DFT results

GGA-PBE gives ZrTi3O8 [P2] a mean distance between the titanium site and the 7 closest atoms of 2.167 Å.